Computed values

The reaction O-SiH(NMe2)2* + NH2 → O-SiH(NMe2)(NMeCH2)* + NH3 (hydrogen abstraction by a radical; following O-H* + SiH(NMe2)3 → O-SiH(NMe2)2* + HNMe2; the grafted Si is bonded to one O of the surface) on α-cristobalite SiO2(101) with a single-silanol density of 4.9 nm⁻² (1.63 nm² cell) was studied in r2SCAN+rVV10 (remark: not checked against measurements; no other adsorption site was searched), where its E_ads before reaction (negative = bound) equals -0.24 eV.